Computed values

crystal & symmetry & method & formation energy [eV atom⁻¹] & measured \\
\hline
cubic YIrBi & F$\bar{4}$3m & r²SCAN+rVV10 & -0.70 & - \\
chalcostibite-type copper antimony diselenide & - & r²SCAN+D4 & -0.24 & formation enthalpy = -98.5 kJ/mol (298 K, EMF) \\
ThCr2Si2-type Co2SmSi2 & - & r2SCAN & -0.72 & - \\
hexagonal sodium peroxide & P$\bar{6}$m2 & r²SCAN+rVV10 & -1.21 & Na2O2 (P-62m): formation enthalpy = -504.9 kJ/mol (298 K) \\
Ti2Zn2GaAl3 & Cmmm & r2SCAN & -0.43 & - \\
cubic palladium hydride & F$\bar{4}$3m & r2SCAN & -0.11 & - \\
tetragonal BaIn$_2$Ga$_2$ & I4/mmm & r2SCAN & -0.51 & - \\
rhombohedral lead magnesium tungstate & R$\bar{3}$ & r2SCAN & -2.09 & - \\
monoclinic SbAsP$_2$ & Cm & r²SCAN+rVV10 & 0.09 & - \\
La4C3Br2 & C2/m & r2SCAN & -1.04 & - \\
tetragonal Ti$_2$Ni$_2$B$_3$C$_2$ & I4/mmm & PBE & -0.36 & - \\
Cs2Tl2V2O7 & P-3m1 & r2SCAN & -2.20 & - \\